Simulation summary

r2SCAN+rVV10 predicts that a free-standing (100) film of 6 cation layers cut from antipolar orthorhombic (Pbca) Hf0.5Zr0.5O2 (indexed on a 10.0 × 5.2 × 5.1 Å cell, Hf and Zr in alternate planes, with 1 H2O taken up on each face per 27 Å² cell) (remark: this method missed its lab check; the bare film is only metastable) has an E_ads per H2O on the clean slab (negative if exothermic) of -2.034 eV.

LDA on r2SCAN+rVV10 geometries gives a free-standing (112) film of 8 cation layers cut from tetragonal (P42/nmc) HfO2 (indexed on a 3.6 × 3.6 × 5.2 Å cell, with 1 HCl taken up on each face per 36 Å² cell) (remark: not checked against measurements; the bare film is only metastable; it may have no barrier to the lower form; only metastable) an E_ads per HCl on the clean slab (negative if exothermic) of -2.767 eV.

LDA on r2SCAN+rVV10 geometries gives a free-standing (100) film of 6 cation layers cut from polar orthorhombic (Pca21) ZrO2 (polar axis c, with 2 HF taken up on each face per 26 Å² cell) (remark: not checked against measurements; the bare film is only metastable) an E_ads per HF on the clean slab (negative if exothermic) of -2.228 eV.